{"formula": "LaIr2Si2", "sg": "P4/nmm", "case": "+2% uniaxial strain along [001], other dimensions held", "xc": "optB88-vdW", "remark": "doubtful", "density of electronic states g(E) within roughly 0.2 eV on either side of the Fermi level [states/eV per atom]": 0.613}
{"formula": "ZnSe₂", "sg": "P6₃/mmc, no. 194", "xc": "PBE+D3(BJ)", "remark": "doubtful", "density of electronic states g(E) within roughly 0.2 eV on either side of the Fermi level [states/eV per atom]": 0.700}